- ordered Hf0.5Zr0.5O2 (space group Pc), F-W pair (F_O–W_Hf), polar orthorhombic phase, Hf and Zr in alternate (001) planes, charge 0, spin 3/2, on the O site with 2 Hf and 1 Zr at a mean 2.11 Å, about C1 symmetry, nucleus: Zr with 7 O at 2.04 to 2.25 Å, 3.35 Å from the atom with the most spin: r²SCAN on HSE06 geometries (remark: hardly checked against measurements for such a metal; the isotropic part is numerically unsure by about 3 MHz; the isotropic part lacks core polarization; in a test radical the isotropic part was over 25% off the all-electron value) isotropic ⁹¹Zr HFCC -5.66 MHz
- monoclinic ZrO2, La-N pair (La_Zr–N_O), charge -1, spin 1/2, on the O site with 4 Zr at a mean 2.21 Å, about C1 symmetry, nucleus: Zr with 6 O at 2.05 to 2.36 Å and 1 N at 2.19 Å, 2.19 Å from the atom with the most spin: DD-PBE0 on HSE06 geometries (remark: this charge is never the stable one; the isotropic part is numerically unsure by about 3 MHz; the isotropic part lacks core polarization) isotropic ⁹¹Zr HFCC 10.9 MHz
- m-HfO2, C-Zr pair (C_O–Zr_Hf), charge +1, spin 1/2, on the O site with 3 Hf at a mean 2.08 Å, about C1 symmetry, nucleus: Zr with 6 O at 2.08 to 2.22 Å and 1 C at 2.14 Å, part of the defect, 2.14 Å from the atom with the most spin: PBEsol on HSE06 geometries (remark: the isotropic part is numerically unsure by about 3 MHz; the isotropic part lacks core polarization) isotropic ⁹¹Zr HFCC -5.05 MHz
- ZrSiO4 (space group I41/amd), F on O's site next to La on Zr's site, charge +1, spin 1/2, about C1 symmetry, nucleus: Zr with 8 O at 2.05 to 2.31 Å, 2.11 Å from the atom with the most spin: PBEsol on HSE06 geometries (remark: the defect's images may have set the spin's place; the isotropic part is numerically unsure by about 3 MHz; the isotropic part lacks core polarization) isotropic ⁹¹Zr HFCC 7.83 MHz